Crystal	Symmetry	Theory	Remark	Energy of mixing from FeCo2Ga and FeCo2In in the Fm-3m structure [meV/atom]
Fe4Co8In3Ga	Pm-3m	LDA	doubtful: it includes the strain energy of another functional's geometry	4.157